Computed values

- A-La₂O₃, Cr at the La position, charge -2, spin 5/2, about C1 symmetry, nucleus: La with 8 O at 2.35 to 2.92 Å, 5.52 Å from the atom with the most spin: r²SCAN on HSE06 geometries (remark: this charge is never the stable one; the ground state is unsure) net unpaired spin inside the atomic Voronoi polyhedron 0.005 electrons
- the aqueous oxidation of the Si-Ge bond of SiH(OH)2-GeH3 (a cluster model of SiGe) by H2SO5, 3 further explicit waters, etchant at 1 mol/L, its parts already together, multistep oxidation: LC-ωPBE-D3(BJ)/SMD//B3LYP-D4 (remark: this method missed its lab check; ωB97M-V's barriers for Ge and SiGe are far above those from measured etch rates) Gibbs free energy barrier at 25 °C (largest rise from the reactants or any preceding minimum) 94.7 kJ mol⁻¹, log₁₀(k_TST/s⁻¹) per bond (25 °C, [preassociated etchant] = 1 M) -3.8
- clean InAs(110), reaction NH3(g) → NH2* + H* (dissociative adsorption; NH2 goes to the In atom and H to the As atom) at two bonded surface atoms (bare In and bare As), 1.57 nm² cell: r²SCAN+rVV10 Bader charge on the reacting As atom in the transition state -0.53 e, Bader charge on the reacting In atom in the transition state 1.02 e, Bader charge on the reacting N atom in the transition state -1.23 e, Bader charge on the reacting H atom in the transition state 0.04 e
- HfO₂ on Si(001) with an interfacial SiO₂ layer, O atom (bonded to 2 Si at 1.65 to 1.66 Å with an angle of 142°; 5.8 Å from the defect's centre; 0.1 Å into the Si from the Si/SiO2 interface at the channel's upper face) at interstitial H (charge 0; spin moment 1 μB; 1.4 Å into the amorphous SiO2 from the Si/SiO2 interface at the channel's upper face) in a stack: PBEsol ΔSCF on HSE06 geometries (remark: atoms' shifts narrowly missed their lab check; one small model of the interface) contribution of initial-state effects to the oxygen 1s XPS shift compared with the same atom without the defect 0.01 eV, final-state contribution to the O 1s core-level shift relative to the same atom without the defect -0.03 eV
- bare Ni(111) surface, ordered monolayer of the thiol C11H22S (R-SH → RS* + ½ H2, R = undec-10-enyl), 4.81 × 10¹⁴ molecules/cm², 1 per cell: r²SCAN+rVV10 on rev-vdW-DF2 geometries (remark: not checked against measurements) energy change per molecule on reaction of the gas with the uncoated surface (negative if energy is released) -2.62 eV, work function of the surface without the monolayer 5.02 eV
- initially clean buckled-dimer Si(100)-p(2×2) with 10.2 Cl atoms added per nm², one impact of a neutral 15 eV Ar atom, along the normal, straight-in line passing 1.55 Å from Cl (z = −0.7 Å) and 1.81 Å from Cl (z = −1.9 Å), z from the top, slab at 0 K, depth convention positive below the host's highest atom: r²SCAN molecular dynamics (remark: the total energy wasn't well conserved; one trajectory, not a mean) E_kin,slab(t = 43.7 fs) 3.67 eV, E_kin,slab(t = 55.7 fs) 5.72 eV, E_kin,slab(t = 138.7 fs) 4.32 eV, E_kin,slab(t = 297.7 fs) 5.12 eV, E_kin,slab(t = 423.7 fs) 3.20 eV, E_kin,slab(t = 555.7 fs) 3.66 eV
- amorphous InZnO_x (In/Zn = 1/5), Zn atom (bonded to 4 O; 3.70 Å from the defect) at an O vacancy holding one H (charge -1; as H on metal; the missing O was bonded to 2 In and 2 Zn; nearest metals Zn at 1.8 Å, Zn at 2.0 Å, In at 2.3 Å, In at 2.7 Å and Zn at 3.4 Å): r²SCAN (remark: not checked against measurements; a learned potential made the glass; it may ionize in a larger cell; metals trap two of the electrons, and in HSE06 such forms are almost never as stable as charge +1; without the cell's charged background, about 0.2 eV higher per unit of positive charge; with the core hole its sign may differ) Zn 1s binding energy shift without final-state effects, relative to the Zn average in the defect-free film -0.22 eV, initial-state chemical shift of the Zn 1s XPS binding energy from the same atom's defect-free value -0.12 eV
- amorphous multicomponent oxide with In, Ga and Zn cations in a mole ratio of 3:1:1, Zn atom (with a share of the trapped electrons; neighbours O at 1.98, 1.99 and 2.04 Å; nearest metal In at 2.57 Å; 1.54 Å from the defect) at an O vacancy (charge 0; the missing O was bonded to 2 In and 2 Zn; nearest metals Zn at 1.5 Å, In at 1.9 Å, In at 2.3 Å, Zn at 2.3 Å and Zn at 3.5 Å): LAK ΔSCF on r²SCAN geometries (remark: not checked against measurements; a learned potential made the glass; it may ionize in a larger cell) Zn 2p core-level binding energy shift relative to the Zn average in the defect-free film -0.07 eV